Task: estimate the r²SCAN result for hydrogen at an interfacial interstitial position in the NiGe(010)/Ge(001) contact (1.55×10¹⁴/cm²) (remark: another sort of site lies lower; the Fermi level reaches a band edge; an idealized interface; this method failed its lab check).
Answer: Schottky barrier height for electrons, φBn 0.31 eV and hole barrier height 0.05 eV

Task: estimate the r²SCAN with hybrid band edges result for amorphous Si0.9B0.1O0.43N1.01 on 4H-SiC (remark: a learned potential made the glass; this method failed a lab check: barrier for electrons).
Answer: electron injection barrier 2.135 eV

Task: estimate the r²SCAN with HSE06 band edges result for the YPt3/4H-SiC(000-1) interface (remark: this method failed its lab check).
Answer: n-type barrier height 1.18 eV and p-type barrier height 1.96 eV

Q: What does r²SCAN with HSE06 band edges give for the YRh2/SiGe(110) interface (remark: this method failed its lab check)?
A: The n-type barrier height is 0.61 eV and the p-type barrier height is 0.42 eV.

Q: What does r²SCAN+rVV10 with HSE06 band edges give for monoclinic MoO2(10-1) on top of ScAl3N4(010) [wurtzite (11-20)] (remark: this method failed a lab check: a barrier's change between two metals on one substrate)?
A: The n-type barrier height is 3.10 eV and the p-type barrier height is 1.94 eV.

Q: What does r²SCAN with HSE06 band edges give for the LuSi/AlGaAs2(110) interface (remark: this method failed its lab check)?
A: The n-type barrier height is 0.83 eV and the p-type barrier height is 0.91 eV.

Task: estimate the r²SCAN with HSE06 band edges result for the LaSn3/AlP(110) interface (remark: this method failed its lab check).
Answer: n-type barrier height 0.93 eV and p-type barrier height 1.33 eV

Q: What does r²SCAN+rVV10 with HSE06 band edges give for monolayer PtSe2 on Pd(111) (remark: this method failed a lab check: a barrier's change between two contacts, against spectra)?
A: The n-type barrier height is 1.163 eV and the p-type barrier height is 0.578 eV.